When monoclinic CoLi2F5 (C2/m, No. 12) is calculated with r2SCAN+U, the density is 3.16 g/cc and the E_hull (compound itself excluded from the hull) is 25 meV per atom.